Calculated properties

When adsorbed CH3Br on Mo(321) is calculated with detailed balance with unit sticking on optB88-vdW//rev-vdW-DF2 (remark: the same calculation in rev-vdW-DF2 missed its lab check on binding energies), the desorption rate constant at 200 °C, log10(k/s⁻¹) is 4.4, the desorption rate constant at 300 °C, log10(k/s⁻¹) is 6.1 and the desorption rate constant at 400 °C, log10(k/s⁻¹) is 7.4.

We ran detailed balance with unit sticking on rev-vdW-DF2 on c-[C(C(CH2)(CH3))CHCHC(CH3)CHCH] adsorbed on Ru(0001) (remark: this method missed its lab check on binding energies) and found that its desorption rate constant at 200 °C, log10(k/s⁻¹) is -22.6, its desorption rate constant at 300 °C, log10(k/s⁻¹) is -15.1 and its desorption rate constant at 400 °C, log10(k/s⁻¹) is -9.8.

We ran detailed balance with unit sticking on r2SCAN+rVV10//rev-vdW-DF2 on adsorbed AlBrCl2 on Al-terminated Al3Ti(110) (remark: the same calculation in rev-vdW-DF2 missed its lab check on binding energies) and found that its desorption rate constant at 200 °C, log10(k/s⁻¹) is -5.5, its desorption rate constant at 300 °C, log10(k/s⁻¹) is -1.6 and its desorption rate constant at 400 °C, log10(k/s⁻¹) is 1.1.

When adsorbed BCl3 on W(110) is calculated with detailed balance with unit sticking on r2SCAN+rVV10//rev-vdW-DF2 (remark: the same calculation in rev-vdW-DF2 missed its lab check on binding energies), the desorption rate constant at 200 °C, log10(k/s⁻¹) is -8.1, the desorption rate constant at 300 °C, log10(k/s⁻¹) is -3.8 and the desorption rate constant at 400 °C, log10(k/s⁻¹) is -0.9.

We ran detailed balance with unit sticking on rev-vdW-DF2 on AlHCl2 adsorbed on the Al-terminated (110) surface of γ-TiAl (remark: this method missed its lab check on binding energies) and found that its desorption rate constant at 200 °C, log10(k/s⁻¹) is -3.0, its desorption rate constant at 300 °C, log10(k/s⁻¹) is 0.5 and its desorption rate constant at 400 °C, log10(k/s⁻¹) is 2.9.

We ran detailed balance with unit sticking on r2SCAN+rVV10//rev-vdW-DF2 on SiF3CH3 adsorbed on Si-terminated CoSi2(111) (remark: the same calculation in rev-vdW-DF2 missed its lab check on binding energies) and found that its desorption rate constant at 200 °C, log10(k/s⁻¹) is 12.7, its desorption rate constant at 300 °C, log10(k/s⁻¹) is 13.1 and its desorption rate constant at 400 °C, log10(k/s⁻¹) is 13.3.

When EtCpH adsorbed on Al-terminated RuAl(100) (EtCpH: 1-ethylcyclopentadiene) is calculated with detailed balance with unit sticking on r2SCAN+rVV10//rev-vdW-DF2 (remark: the same calculation in rev-vdW-DF2 missed its lab check on binding energies), the desorption rate constant at 200 °C, log10(k/s⁻¹) is 4.2, the desorption rate constant at 300 °C, log10(k/s⁻¹) is 6.7 and the desorption rate constant at 400 °C, log10(k/s⁻¹) is 8.5.

When MoOBr4* on the Mo/N-terminated β-Mo2N(001) surface is calculated with detailed balance with unit sticking on rev-vdW-DF2 (remark: this method missed its lab check on binding energies), the desorption rate constant at 200 °C, log10(k/s⁻¹) is -49.8, the desorption rate constant at 300 °C, log10(k/s⁻¹) is -37.9 and the desorption rate constant at 400 °C, log10(k/s⁻¹) is -29.7.

When adsorbed SiH2F2 on silicon-terminated MoSi2(10-11) (hexagonal polymorph) is calculated with detailed balance with unit sticking on optB88-vdW//rev-vdW-DF2 (remark: the same calculation in rev-vdW-DF2 missed its lab check on binding energies), the desorption rate constant at 200 °C, log10(k/s⁻¹) is 12.2, the desorption rate constant at 300 °C, log10(k/s⁻¹) is 12.6 and the desorption rate constant at 400 °C, log10(k/s⁻¹) is 12.8.

We ran detailed balance with unit sticking on optB88-vdW//rev-vdW-DF2 on CH3CH2CH2CH3 adsorbed on Rh(211) (remark: the same calculation in rev-vdW-DF2 missed its lab check on binding energies) and found that its desorption rate constant at 200 °C, log10(k/s⁻¹) is 7.4, its desorption rate constant at 300 °C, log10(k/s⁻¹) is 8.8 and its desorption rate constant at 400 °C, log10(k/s⁻¹) is 9.7.

We ran detailed balance with unit sticking on rev-vdW-DF2 on adsorbed WOCl2 on Si-terminated tetragonal WSi2(112) (remark: this method missed its lab check on binding energies; some starts fell apart, so it may be short-lived) and found that its desorption rate constant at 200 °C, log10(k/s⁻¹) is -24.0, its desorption rate constant at 300 °C, log10(k/s⁻¹) is -16.5 and its desorption rate constant at 400 °C, log10(k/s⁻¹) is -11.3.

When cyclo[C(O)CH2CHCHCHCHCHCH] adsorbed on Cu(111) is calculated with detailed balance with unit sticking on r2SCAN+rVV10//rev-vdW-DF2 (remark: the same calculation in rev-vdW-DF2 missed its lab check on binding energies), the desorption rate constant at 200 °C, log10(k/s⁻¹) is -1.7, the desorption rate constant at 300 °C, log10(k/s⁻¹) is 1.8 and the desorption rate constant at 400 °C, log10(k/s⁻¹) is 4.2.

We ran detailed balance with unit sticking on rev-vdW-DF2 on N(CH3)3 on Ni-terminated δ-Ni2Si(100), axes b < a < c (remark: this method missed its lab check on binding energies) and found that its desorption rate constant at 200 °C, log10(k/s⁻¹) is 1.7, its desorption rate constant at 300 °C, log10(k/s⁻¹) is 4.3 and its desorption rate constant at 400 °C, log10(k/s⁻¹) is 6.0.

When SiF2 adsorbed on Si-terminated NiSi2(111) is calculated with detailed balance with unit sticking on rev-vdW-DF2 (remark: this method missed its lab check on binding energies), the desorption rate constant at 200 °C, log10(k/s⁻¹) is 2.5, the desorption rate constant at 300 °C, log10(k/s⁻¹) is 4.9 and the desorption rate constant at 400 °C, log10(k/s⁻¹) is 6.6.

We ran detailed balance with unit sticking on RPBE//rev-vdW-DF2 on CH3NC(CH3)NCH2 on CsCl-type RuSi(110) terminated by both Ru and Si (remark: the same calculation in rev-vdW-DF2 missed its lab check on binding energies) and found that its desorption rate constant at 200 °C, log10(k/s⁻¹) is 9.8, its desorption rate constant at 300 °C, log10(k/s⁻¹) is 11.4 and its desorption rate constant at 400 °C, log10(k/s⁻¹) is 12.6.

When O2 adsorbed on the NiSi (010) facet terminated by nickel and silicon (b axis shortest, c axis longest) is calculated with detailed balance with unit sticking on optB88-vdW//rev-vdW-DF2 (remark: the same calculation in rev-vdW-DF2 missed its lab check on binding energies; some starts fell apart, so it may be short-lived), the desorption rate constant at 200 °C, log10(k/s⁻¹) is -18.9, the desorption rate constant at 300 °C, log10(k/s⁻¹) is -12.8 and the desorption rate constant at 400 °C, log10(k/s⁻¹) is -8.5.

When Al(CH3)3 on Al/Ir-terminated IrAl(110) is calculated with detailed balance with unit sticking on optB88-vdW//rev-vdW-DF2 (remark: the same calculation in rev-vdW-DF2 missed its lab check on binding energies; a bond is so stretched that an adsorbate may be little more than its pieces; some starts fell apart, so it may be short-lived), the desorption rate constant at 200 °C, log10(k/s⁻¹) is -0.5, the desorption rate constant at 300 °C, log10(k/s⁻¹) is 2.5 and the desorption rate constant at 400 °C, log10(k/s⁻¹) is 4.7.

When Al(CH3)BrCl on Al/Sc-terminated Al3Sc(111) is calculated with detailed balance with unit sticking on optB88-vdW//rev-vdW-DF2 (remark: the same calculation in rev-vdW-DF2 missed its lab check on binding energies; some starts fell apart, so it may be short-lived), the desorption rate constant at 200 °C, log10(k/s⁻¹) is -2.2, the desorption rate constant at 300 °C, log10(k/s⁻¹) is 1.1 and the desorption rate constant at 400 °C, log10(k/s⁻¹) is 3.4.

We ran detailed balance with unit sticking on r2SCAN+rVV10//rev-vdW-DF2 on adsorbed SiH3N(CH3)2 on the Si termination of C49-TiSi2(021) (indexed with a < c < b) (remark: the same calculation in rev-vdW-DF2 missed its lab check on binding energies; the surface itself rearranges) and found that its desorption rate constant at 200 °C, log10(k/s⁻¹) is 5.0, its desorption rate constant at 300 °C, log10(k/s⁻¹) is 7.4 and its desorption rate constant at 400 °C, log10(k/s⁻¹) is 9.1.

We ran detailed balance with unit sticking on optB88-vdW//rev-vdW-DF2 on Zn(iPr-amd)(C2H5) adsorbed on Co(0001) (iPr-amd: N,N'-diisopropylacetamidinate) (remark: the same calculation in rev-vdW-DF2 missed its lab check on binding energies) and found that its desorption rate constant at 200 °C, log10(k/s⁻¹) is -4.4, its desorption rate constant at 300 °C, log10(k/s⁻¹) is 0.0 and its desorption rate constant at 400 °C, log10(k/s⁻¹) is 3.0.

When Hacac adsorbed on Al/Rh-terminated RhAl(110) (Hacac: acetylacetone (enol)) is calculated with detailed balance with unit sticking on rev-vdW-DF2 (remark: this method missed its lab check on binding energies), the desorption rate constant at 200 °C, log10(k/s⁻¹) is 7.6, the desorption rate constant at 300 °C, log10(k/s⁻¹) is 9.7 and the desorption rate constant at 400 °C, log10(k/s⁻¹) is 11.2.

When TaCl4 adsorbed on N-terminated ε-TaN(10-11) is calculated with detailed balance with unit sticking on optB88-vdW//rev-vdW-DF2 (remark: the same calculation in rev-vdW-DF2 missed its lab check on binding energies), the desorption rate constant at 200 °C, log10(k/s⁻¹) is -35.6, the desorption rate constant at 300 °C, log10(k/s⁻¹) is -26.2 and the desorption rate constant at 400 °C, log10(k/s⁻¹) is -19.7.

We ran detailed balance with unit sticking on rev-vdW-DF2 on adsorbed AlH3 on Ir(111) (remark: this method missed its lab check on binding energies; a bond is so stretched that an adsorbate may be little more than its pieces) and found that its desorption rate constant at 200 °C, log10(k/s⁻¹) is -27.9, its desorption rate constant at 300 °C, log10(k/s⁻¹) is -20.2 and its desorption rate constant at 400 °C, log10(k/s⁻¹) is -14.8.

When Al(iPr-amd)(CH3)2/CoAl(110) (Al/Co termination) (iPr-amd: N,N'-diisopropylacetamidinate) is calculated with detailed balance with unit sticking on rev-vdW-DF2 (remark: this method missed its lab check on binding energies), the desorption rate constant at 200 °C, log10(k/s⁻¹) is 7.4, the desorption rate constant at 300 °C, log10(k/s⁻¹) is 9.9 and the desorption rate constant at 400 °C, log10(k/s⁻¹) is 11.6.

When adsorbed CH3CH2CH2CH3 on Si-terminated Mo3Si(110) is calculated with detailed balance with unit sticking on optB88-vdW//rev-vdW-DF2 (remark: the same calculation in rev-vdW-DF2 missed its lab check on binding energies), the desorption rate constant at 200 °C, log10(k/s⁻¹) is 10.9, the desorption rate constant at 300 °C, log10(k/s⁻¹) is 11.7 and the desorption rate constant at 400 °C, log10(k/s⁻¹) is 12.2.

When Al(CH3CH(CH2)CH3)2Br adsorbed on Al-terminated Al3Ta(110) is calculated with detailed balance with unit sticking on optB88-vdW//rev-vdW-DF2 (remark: the same calculation in rev-vdW-DF2 missed its lab check on binding energies; some starts fell apart, so it may be short-lived), the desorption rate constant at 200 °C, log10(k/s⁻¹) is 0.9, the desorption rate constant at 300 °C, log10(k/s⁻¹) is 4.0 and the desorption rate constant at 400 °C, log10(k/s⁻¹) is 6.2.

We ran detailed balance with unit sticking on optB88-vdW//rev-vdW-DF2 on C2H4 adsorbed on Sc/Si-terminated ScSi(010) (axes c < a < b) (remark: the same calculation in rev-vdW-DF2 missed its lab check on binding energies) and found that its desorption rate constant at 200 °C, log10(k/s⁻¹) is 5.9, its desorption rate constant at 300 °C, log10(k/s⁻¹) is 7.7 and its desorption rate constant at 400 °C, log10(k/s⁻¹) is 8.9.

When SiF3CH3* on the Si-terminated RhSi(011) surface (MnP structure type, axes b < a < c) is calculated with detailed balance with unit sticking on optB88-vdW//rev-vdW-DF2 (remark: the same calculation in rev-vdW-DF2 missed its lab check on binding energies), the desorption rate constant at 200 °C, log10(k/s⁻¹) is 11.5, the desorption rate constant at 300 °C, log10(k/s⁻¹) is 12.1 and the desorption rate constant at 400 °C, log10(k/s⁻¹) is 12.5.